formula	symmetry	system	theory	remark	result
F<sub>3</sub>Li<sub>2</sub>Rb	Immm	-	AM05	doubtful: it relaxed to a cell whose proportions differ from the given one's by over 8%	hole effective mass (harmonic mean over directions) 2.181 m_0; isotropic shear modulus μ (Hill approximation) 15.92 GPa; Young's modulus (Voigt–Reuss–Hill average) 42.54 GPa; Poisson's ratio from the Hill-averaged bulk and shear moduli 0.336
ClHSTl<sub>2</sub>	P4mm	-	PBEsol	doubtful: two programs disagree under PBEsol	direction-averaged n(0) 2.592
anhydrous copper nitroprusside (C<sub>5</sub>CuFeN<sub>6</sub>O)	-	biaxially strained by +2.4% in the (001) plane, cell otherwise fixed	PBEsol	-	net magnetic moment μ 0.07 Bohr magnetons per atom
MoP	P-6m2	biaxially strained by +1.5% in the (0001) plane	PBEsol	-	in-plane ρ<sub>0</sub> × λ (⊥ c) 12.49 10⁻¹⁶ Ω m²; product of resistivity and electron mean free path along the c direction 9.098 10⁻¹⁶ Ω m²; energy relative to the unstrained structure 7.712 meV per atom; average in-plane stress (tensile positive) 5.643 GPa
Pb<sub>3</sub>Se<sub>2</sub>Sn<sub>2</sub>Te<sub>3</sub>	R3m	-	PBEsol	without LO-TO splitting	highest optical phonon frequency at Γ 140 cm⁻¹
Cl<sub>6</sub>GeHg	R-3	-	PET-MAD-S 1.6+D3(BJ) (machine-learned potential)	without LO-TO splitting	highest optical phonon frequency at Γ 310 cm⁻¹
C<sub>2</sub>KS<sub>2</sub>	I4/mmm	-	MS0	-	hole effective mass (harmonic mean over directions) 1.183 m_0
Ga<sub>2</sub>InLaPt	F222	-	r²SCAN	-	density of electronic states g(E) within roughly 0.4 eV on either side of the Fermi level 0.442 states/eV per atom; highest Gamma-point phonon wavenumber of the calculated cell 238.0 cm⁻¹
IrCu2	Immm	-	MACE-MPA-0 (machine-learned potential)	-	isotropic shear modulus μ (Hill approximation) 55.47 GPa; Young's modulus (Voigt–Reuss–Hill average) 151.3 GPa; Poisson's ratio from the Hill-averaged bulk and shear moduli 0.364; polycrystalline longitudinal elastic wave velocity v<sub>l</sub> 4.361 km/s; v<sub>t</sub> (polycrystal) 2.015 km/s; Debye temperature from elastic constants 287.9 K
GeZr<sub>2</sub>	I4/mcm	-	r2SCAN+SOC	-	atomic volume 20.0 Å³ per atom
CaGa<sub>4</sub>Pt<sub>3</sub>	P4/mmm	-	N12	-	E<sub>form</sub> -0.67 eV per atom
AlGaN<sub>4</sub>Sc<sub>2</sub>	R3m	-	PET-OMat-S (machine-learned potential)	-	elastic tensor component C<sub>44</sub> 107.9 GPa; Poisson's ratio from the Hill-averaged bulk and shear moduli 0.247; polycrystalline longitudinal elastic wave velocity v<sub>l</sub> 8.683 km/s; v<sub>t</sub> (polycrystal) 5.035 km/s; Debye temperature from elastic constants 764.1 K
Ga<sub>2</sub>Ir	Immm	-	MACE-MPA-0 (machine-learned potential)	-	Debye temperature from elastic constants 189.0 K
As<sub>2</sub>Au<sub>2</sub>CsK<sub>3</sub>	Pm	-	PBEsol	-	bulk modulus B 21 GPa
ClFr<sub>2</sub>I<sub>5</sub>Mn	I4mm	-	HSE06	-	net magnetic moment μ 0.33 Bohr magnetons per atom
Nb<sub>3</sub>Ta<sub>4</sub>	P6/mmm	-	MACE-MPA-0 (machine-learned potential)	without LO-TO splitting	highest optical phonon frequency at Γ 286 cm⁻¹
ordered Rb<sub>0.5</sub>K<sub>0.5</sub>Br	Fm-3m	-	revPBE0	-	lowest optical-branch frequency at the BZ center (negative for an imaginary mode) 59.09 cm⁻¹
In2Ga2AlAs5	R3m	-	PET-MAD-S 1.6 (machine-learned potential)	-	elastic tensor component C<sub>44</sub> 29.36 GPa; Poisson's ratio from the Hill-averaged bulk and shear moduli 0.272; empirically estimated Vickers hardness 4.908 GPa; polycrystalline longitudinal elastic wave velocity v<sub>l</sub> 4.506 km/s; v<sub>t</sub> (polycrystal) 2.523 km/s; Debye temperature from elastic constants 285.7 K
AlCuO<sub>6</sub>Sn<sub>2</sub>	R3	under an applied pressure of 16 GPa	SevenNet-0 (machine-learned potential)	without LO-TO splitting	highest optical phonon frequency at Γ 731 cm⁻¹
GaSiZr<sub>4</sub>	I422	-	MACE-MPA-0 (machine-learned potential)	-	lowest optical-branch frequency at the BZ center (negative for an imaginary mode) 89.71 cm⁻¹
Ge<sub>2</sub>Sb<sub>2</sub>TiZr	P4mm	-	HISS	-	atomic volume 19.5 Å³ per atom
Rb2SeCl4Br2	I4/mmm	-	r²SCAN	-	atomic volume 30.2 Å³ per atom
1T-PtS2	P-3m1	-1.5% biaxial strain in the (10-10) plane	HISS	-	calculated direct band gap 2.080 eV
Mg2Cd2Se3Te	Cm	-	r2SCAN+SOC	-	atomic volume 23.3 Å³ per atom